DFT results

Br3 Nb1 Te1 (space group P2/c, monoclinic) by r2SCAN+rVV10 => mean Bader effective charge Q_B of Nb 1.64 e, mean Bader effective charge Q_B of Te -0.06 e, mean Bader effective charge Q_B of Br -0.52 e